Calculated properties

At the DFT-r2SCAN level, a neutral O vacancy in TiMn2O6 (P-31m) (27-atom cell) (remark: not the ground state) shows a mean outward shift of the defect site's first shell of neighbours of 0.135 Å and a largest shift of a host atom of 0.250 Å.